formula & symmetry & system & theory & remark & E_surf [J m-2] & lab value \\
\hline
gallium aluminum arsenide GaAl4As5 & I-4m2 & (100) surface plane, 6.0 Å slab & DFT (LDA) & doubtful: it includes the strain energy of another functional's geometry & 0.95 & - \\
CdZn3Se2Te2 & R3m & (11-20) surface, 6.3 Å film & PET-OMat-S (machine-learned potential) & - & 0.25 & - \\
indium aluminum arsenide In2AlAs3 & C222_1 & (110) surface plane, 5.6 Å slab & WC & doubtful: it includes the strain energy of another functional's geometry & 0.72 & - \\
Nb-Mn-Co-Ga compound NbMnCoGa & F-43m & (110) surface plane, 8.3 Å slab & MACE-MPA-0 (machine-learned potential) & - & 1.73 & - \\
magnesium cadmium telluride Mg2Cd3Te5 & R3m & (11-20) surface plane, 6.9 Å slab & PBEsol+D3 & doubtful: it includes the strain energy of another functional's geometry & 0.48 & - \\
Se & Cmcm & (001) surface, 11.3 Å film & DFT-PBEsol & - & 0.19 & Se (P3121): mean surface energy 0.291 J/m² (sessile drop) \\
C1 Ge3 Sn2(100) slab & Imm2 & 9.7 Å slab & DFT (LDA) & - & 0.72 & - \\
Ca-Ga-Al compound CaGa2Al2 & P4/nmm & (100) surface plane, 6.4 Å slab & WC & doubtful: it includes the strain energy of another functional's geometry & 0.88 & - \\
ScZr4N5 & I4/m & (110) surface, 10.1 Å film & DFT (LDA) & doubtful: it includes the strain energy of another functional's geometry & 2.66 & - \\
Hf-Al-Pb compound Hf5AlPb2 & I4/mcm & (101) surface plane, 9.8 Å slab & PET-MAD-S 1.6 (machine-learned potential) & - & 1.66 & - \\
Ru-Rh compound RuRh4 & R-3m & (10-11) surface plane, 9.2 Å slab & PET-OMat-S (machine-learned potential) & - & 2.47 & - \\
Ag-Cu compound Ag8Cu & P-31m & (0001) surface plane, 6.9 Å slab & DFT-HSE06 & doubtful: it includes the strain energy of another functional's geometry & 0.78 & - \\
yttrium aluminum selenide Y3AlSe2 & Immm & (001) surface plane, 19.0 Å slab & BLYP & doubtful: it includes the strain energy of another functional's geometry & 0.70 & - \\
V-Al compound V3Al & P4/mmm & (110) surface plane, 8.6 Å slab & DFT-r2SCAN & - & 2.50 & - \\
iron chromium selenide FeCr2Se4 & C2/m & (110) surface plane, 6.8 Å slab & DFT-HSE06 & doubtful: it includes the strain energy of another functional's geometry & 0.61 & - \\
C1 Sb1 Ti2(10-10) slab & P6_3/mmc & 8.3 Å slab & r2SCAN+SOC & doubtful: it includes the strain energy of another functional's geometry & 2.23 & - \\
niobium nickel silicide NbNiSi2 & P4/nmm & (100) surface plane, 8.9 Å slab & DFT-HSE06 & doubtful: it includes the strain energy of another functional's geometry & 2.57 & - \\
PdAuIn2 & P4/mmm & (110) surface, 4.7 Å film & HSE12 & doubtful: it includes the strain energy of another functional's geometry & 0.60 & - \\
ThCr2Si2-type BaRu2As2(101) slab & - & 7.8 Å slab & PET-OMat-S (machine-learned potential) & - & 1.11 & - \\
Ta-Mo compound Ta5Mo & P-3m1 & (10-10) surface plane, 8.0 Å slab & EAM (force field) & - & 2.46 & - \\
Au-In-Sn compound AuInSn & F-43m & (110) surface plane, 7.0 Å slab & DFT-r2SCAN & - & 0.60 & - \\
Ti-Al compound Ti3Al7 & C2/m & (110) surface plane, 15.0 Å slab & DFT-r2SCAN & - & 1.84 & - \\
Co5Pd3 & P3m1 & (11-20) surface, 5.2 Å film & MACE-MPA-0 (machine-learned potential) & - & 1.86 & - \\
Ir-Rh-Co compound Ir2RhCo3 & P3m1 & (11-20) surface plane, 7.9 Å slab & vdW-DF-C09 & doubtful: it includes the strain energy of another functional's geometry & 3.26 & - \\